r2SCAN+rVV10 run on BiYLaTe (space group No. 160) finished: ρλ along the worst axis = 23.7 ×10⁻¹⁶ Ω m²
r2SCAN run on Ni₄MgSr₂Ge₃ (space group No. 115) finished: volume-specific absorption cross-section σ_abs/V of a small sphere in H₂O (400–700 nm) = 28 μm²/μm³, volume-specific absorption cross-section σ_abs/V of a small sphere in H₂O (700–1350 nm) = 6.4 μm²/μm³